Computed values

Task: estimate the r2SCAN meta-GGA result for the 13 O atoms (those within 4 Å of the defect) at interstitial H (charge -1; as H on metal; nearest metals In at 1.8 Å, In at 1.8 Å, Ga at 2.7 Å, Ga at 3.1 Å and In at 3.2 Å) in amorphous InGaZnO4 (remark: not checked against measurements; a learned potential made the glass; usually not the lowest form at this charge; without the cell's charged background, about 0.2 eV higher per unit of positive charge).
Answer: mean initial-state O 1s binding-energy shift (relative to the same atoms without the defect) -0.06 eV